DFT results

## interstitial H near the interface of SiO2 on Si(111), 9.0 Å into the Si from interface 2, bonded to 2 Si at charge +1, bonded to 1 Si at charge -1
HSE06 hybrid DFT results
remark: one site in one model; a metastable level; this method missed its lab check; includes rebonding
vertical level above valence band of Si (charge -1 to 0): 0.36 eV
relaxation energy after the vertical transition (charge -1 to 0): 0.28 eV
mass-weighted displacement ΔQ between the charge states (0/-1): 5.1 amu^½ Å

## interstitial H near the interface of HfO2/SiO2 on Si(001), 6.5 Å into the Si from interface 1, the upper (001) face of Si against SiO2, bonded to 2 Si at charge +1, bonded to 1 Si at charge -1
HSE06 hybrid DFT results
remark: one site in one model; a metastable level; its depth differs with its charge; this method missed its lab check; includes rebonding
vertical level above valence band of Si (charge +1 to 0): 1.12 eV
relaxation energy after the vertical transition (charge +1 to 0): 0.22 eV
vertical level above valence band of Si (charge 0 to +1): 0.80 eV
relaxation energy after the vertical transition (charge 0 to +1): 0.10 eV
mass-weighted displacement ΔQ between the charge states (+1/0): 5.4 amu^½ Å

## Si3≡Si• dangling bond near the HfO2/Si(001) interface, 0.7 Å into the Si from interface 2, the lower (001) face of Si against HfO2
HSE06 hybrid DFT results
remark: one site in one model; one charge is only metastable; this method failed its lab check; includes rebonding
vertical level above valence band of Si (charge +1 to 0): 0.43 eV
relaxation energy after the vertical transition (charge +1 to 0): 0.54 eV
mass-weighted displacement ΔQ between the charge states (+1/0): 9.7 amu^½ Å

## interstitial hydrogen near the interface between Si3N4 and Si(001), 0.2 Å into the Si from interface 2, bonded to 1 N at charge +1, bonded to 1 Si at charge -1
HSE06 hybrid DFT results
remark: one site in one model; a metastable level; includes a wider rearrangement of the stack; this method missed its lab check
vertical level above valence band of Si (charge 0 to -1): 0.32 eV
relaxation energy after the vertical transition (charge 0 to -1): 0.32 eV
mass-weighted displacement ΔQ between the charge states (0/-1): 1.4 amu^½ Å